{"compound": "bare Cu(111)", "system": "reaction Ru(EtCp)2 → C14H17Ru* + H* (by C-H scission; Ru(EtCp)2 = bis(ethylcyclopentadienyl)ruthenium) at a full inhibitor layer of hexanethiol (bound by HexSH → C6H13S* + ½ H2; 6.1 per nm²), 1.48 nm² cell, gas at 10 Pa", "method": "transition-state theory on optB88-vdW//r²SCAN+rVV10", "remark": "not checked against measurements; a surface atom is drawn up, over an unknown barrier; from a constrained structure, not a true saddle; the final products' energy is unknown; with estimated vibrations", "base-10 logarithm of the per-site net rate in s⁻¹ at 150 °C, assuming no competing reactions": -60.5, "base-10 logarithm of the per-site net rate in s⁻¹ at 250 °C, assuming no competing reactions": -49.0, "base-10 logarithm of the per-site net rate in s⁻¹ at 350 °C, assuming no competing reactions": -41.2}
{"compound": "bare W(110)", "system": "reaction HfCp2Me2 → Hf(C5H5)2Me* + Me* (HfCp2Me2 = bis(cyclopentadienyl)dimethylhafnium) at a full inhibitor layer of acetic acid (bound by AcOH → C2H3O2* + ½ H2; 7.4 per nm²), less one molecule per cell,, 1.48 nm² cell, gas at 10 Pa", "method": "transition-state theory on r²SCAN+rVV10", "remark": "not checked against measurements; from a constrained structure, not a true saddle; the final products' energy is unknown; the inhibitors move aside, over an unknown barrier; with estimated vibrations", "base-10 logarithm of the per-site net rate in s⁻¹ at 150 °C, assuming no competing reactions": -59.6, "base-10 logarithm of the per-site net rate in s⁻¹ at 250 °C, assuming no competing reactions": -49.0, "base-10 logarithm of the per-site net rate in s⁻¹ at 350 °C, assuming no competing reactions": -41.7}
{"compound": "bare TiN(100) surface", "system": "reaction [C4H7O]* + HfCl4 → Cl* + [C4H7O]HfCl3* at a full inhibitor layer of butanal (bound by butanal → C4H7O* + ½ H2; 5.6 per nm²), 1.78 nm² cell, gas at 10 Pa", "method": "transition-state theory on rev-vdW-DF2//r²SCAN+rVV10", "remark": "not checked against measurements; from a constrained structure, not a true saddle; in the adsorbed product the ligand only bridges to the surface; its electronic state is in doubt; the product can fall back, so it assumes a further step that takes 1 s; with estimated vibrations", "base-10 logarithm of the per-site net rate in s⁻¹ at 150 °C, assuming no competing reactions": -18.1, "base-10 logarithm of the per-site net rate in s⁻¹ at 250 °C, assuming no competing reactions": -17.1, "base-10 logarithm of the per-site net rate in s⁻¹ at 350 °C, assuming no competing reactions": -16.5}
{"compound": "non-crystalline Al2O3 with 7.2 surface OH groups per square nanometer", "system": "reaction iPrOH → OiPr* + H* (by O-H scission; iPrOH = isopropanol), 1.11 nm² cell, gas at 10 Pa", "method": "transition-state theory on optB88-vdW//r²SCAN+rVV10", "remark": "r2SCAN+rVV10 missed its lab check on sticking probabilities; one patch of a glass that a learned potential made; the product can fall back, so it assumes a further step that takes 1 s; the product is barely a minimum; the slab has a lower form; with estimated vibrations", "base-10 logarithm of the per-site net rate in s⁻¹ at 150 °C, assuming no competing reactions": -6.6, "base-10 logarithm of the per-site net rate in s⁻¹ at 250 °C, assuming no competing reactions": -7.3, "base-10 logarithm of the per-site net rate in s⁻¹ at 350 °C, assuming no competing reactions": -8.3, "base-10 logarithm of the per-site net rate in s⁻¹ at 450 °C, assuming no competing reactions": -9.1}